First-principles data

1. single Re atom on freestanding monolayer h-BN with one N vacancy, at the transition state for passing through: r2SCAN+rVV10 E_def(sheet) 5.67 eV
2. one Hf atom on free-standing monolayer 1H-WSe2 with two Se vacancies, one in each face and as close as they can be, at the transition state for passing through: r2SCAN+rVV10 E_def(sheet) 7.63 eV